Calculated properties

| formula | symmetry | theory | average imaginary part of the interband relative permittivity (800–2500 nm) |
|---|---|---|---|
| tetragonal CaNiIrP2 | I-4m2 | r2SCAN meta-GGA | 32 |
| monoclinic Zr8C3O2 | C2/m | r2SCAN meta-GGA | 32 |
| tetragonal CaZnSb2 | I4/mmm | r2SCAN+rVV10 | 8.4 |
| Mg7Zr2 | P-31m | r2SCAN meta-GGA | 52 |
| tetragonal Pt8Ga2As | P4/mmm | r2SCAN meta-GGA | 30 |
| ZrNb2V9 | R-3m | r2SCAN meta-GGA | 58 |
| tetragonal Ba2MgAu4Si3 | P-4m2 | r2SCAN meta-GGA | 23 |
| tetragonal Y4Pd15Sb | P4/mmm | r2SCAN meta-GGA | 23 |
| orthorhombic CaAgAu3 | Cmcm | r2SCAN meta-GGA | 42 |
| rhombohedral CsGa7 | R-3m | r2SCAN meta-GGA | 22 |
| tetragonal MgTa4Rh5 | P4/mmm | r2SCAN meta-GGA | 27 |
| monoclinic Sc6GeTe3S2 | C2/m | r2SCAN meta-GGA | 9.8 |